Computed values

## triclinic ordered Pb<sub>4</sub>SnS<sub>2.5</sub>Se<sub>2.5</sub> (space group P-1), neutral tin on the lead site (SnPb) (site 4 of 4), 40-atom cell
r2SCAN results
remark: doubtful: the cells may differ in a second way, such as a distortion that only some of them made, so their differences needn't come from the stated change
calculated widest gap near the Fermi level: 0.418 eV
calculated gap between filled and empty levels: 0.418 eV

## orthorhombic NaAuGe (space group Imm2), neutral vacant gold site (VAu), 24-atom cell, from the pure elements
r2SCAN+SOC results
remark: doubtful: it includes the strain energy of another functional's geometry
defect formation energy: 1.30 eV